First-principles data

SevenNet-0+D3(BJ) (machine-learned potential) run on ordered W0.25Mo0.75Se1.5Te0.5 (space group Cm), P_Se defect (site 6 of 6), 1 in 12 finished: substitution energy = 0.62 eV
PET-OMat-S (machine-learned potential) run on ordered In0.25Ga0.75As0.625Sb0.375 (space group P3m1), Ge_As defect (site 3 of 5), 1 in 15 finished: substitution energy = 0.82 eV
HSE06 run on ordered HgS0.25Se0.5Te0.25 (space group Pmm2), P_Se defect, 1 in 8 (remark: doubtful: it includes the strain energy of another functional's geometry) finished: substitution energy = 1.56 eV
SevenNet-l3i5 (machine-learned potential) run on NbIr3 (space group Pm-3m), Cu substituting for Nb, 1 in 8 finished: substitution energy = 2.20 eV
PBEsol run on PtSnS3Se (space group C2/m), Al_Pt defect, 1 in 8 finished: substitution energy = -0.70 eV
PBEsol run on Al6AsSb5 (space group C2), P_Sb defect (site 2 of 3), 1 in 20 finished: substitution energy = -0.60 eV
revTPSS run on Ti2AlC MAX phase (space group P63/mmc), Mo substituting for Ti, 1 in 16 (remark: doubtful: it includes the strain energy of another functional's geometry) finished: substitution energy = 0.64 eV
WC run on SrB2PtO6 (space group R-3), In_B defect, 1 in 8 (remark: doubtful: it includes the strain energy of another functional's geometry) finished: substitution energy = 4.18 eV
r2SCAN run on ordered GaAs0.625Sb0.375 (space group Pmm2), Te_As defect (site 1 of 4), 1 in 10 (remark: doubtful) finished: substitution energy = 0.80 eV
HSE06 run on Al2GaPSb2 (space group Cm), As_P defect, 1 in 6 (remark: doubtful: it includes the strain energy of another functional's geometry) finished: substitution energy = 0.04 eV
PBEsol run on Cu2CaO3 (space group Pmmn), Bi_Cu defect, 1 in 16 (remark: doubtful) finished: substitution energy = 0.08 eV
MACE-MPA-0 (machine-learned potential) run on thortveitite-type Sc2Si2O7, Br_O defect (site 3 of 3), 1 in 21 finished: substitution energy = 4.66 eV
PBEsol run on ZnPt6Sc (space group P4/mmm), Mg_Zn defect, 1 in 4 finished: substitution energy = -0.92 eV
MACE-MPA-0 (machine-learned potential) run on Ga2CoIr2CrTi2 (space group P-4m2), vanadium incorporated on the chromium sublattice, 1 in 4 finished: substitution energy = -0.46 eV
PBEsol run on Hf2TiC2N (space group P3m1), Se_C defect (next to 3 Hf and 3 Ti), 1 in 8 finished: substitution energy = 1.48 eV
optPBE-vdW run on ordered PbCdS1.5Se0.5 (space group R-3m), Sb_Se defect, 1 in 4 (remark: doubtful: it includes the strain energy of another functional's geometry) finished: substitution energy = 2.26 eV